DFT results

When a (001) film of In (about 11 Å thick, with Ag for the outermost In) is calculated with GGA-PBE, the work function φ is 4.14 eV. When Sn3Si5Ge4 in P31m is calculated with r²SCAN, the density of states within about 0.4 eV of the Fermi energy is 0.061 states/eV per atom and the ΔE_mix vs. P3m1 SnGe3 and P3m1 SnSi3 is 16.73 meV per atom.